Simulation summary

formula, space group, functional, result
Rh₂AuIn, Fm3̄m, DFT-r2SCAN, real part of the dielectric function at 633 nm -4.9; imaginary relative permittivity (2nk) at 633 nm 20
LaGaTiO₅, C2/c, DFT-r2SCAN, mean atoms-in-molecules (AIM) basin volume for La 18.4 Å3; mean atoms-in-molecules (AIM) basin volume for Ga 8.7 Å3; mean atoms-in-molecules (AIM) basin volume for Ti 6.8 Å3; mean atoms-in-molecules (AIM) basin volume for O 13.6 Å3
Zr₂NiIr, P2₁/m, DFT-r2SCAN, Ni-site V_zz 3.06 ×10²¹ V/m²; EFG asymmetry parameter η at the Ni site 0.67; Ni quadrupolar coupling constant C_Q (absolute value) 12.0 MHz; highest nuclear quadrupole resonance frequency of nickel 6.43 MHz
LaCu2Ge2, I4/mmm, DFT-r2SCAN, elastic constant C11 184 GPa; elastic constant C12 47.6 GPa; elastic constant C13 75.8 GPa; elastic constant C33 150 GPa; elastic constant C44 65.1 GPa; elastic constant C66 52.9 GPa
HgVAsO₆, P312, DFT-r2SCAN, cell volume per atom 11.6 Å^3/atom
TbRhSn, P6̄2m, DFT-r2SCAN, lightness (L*) 75; a* -2; b* (CIELAB color) 1; chroma C* 2
HoFe₂Ge₂, I4/mmm, DFT-r2SCAN, ħω_p 3.96 eV; root mean square (RMS) electron velocity on the Fermi surface 5.73 ×10⁵ m/s; ρ_0λ product 19.9 ×10⁻¹⁶ Ω m²; min. plasma freq. 3.74 eV; largest principal plasma frequency 4.37 eV; figure of merit ρλ along the optimal transport axis 18.9 ×10⁻¹⁶ Ω m²
Ca2MgPt4Ga3, P-4m2, DFT-r2SCAN, calculated band gap with SOC 0.00 eV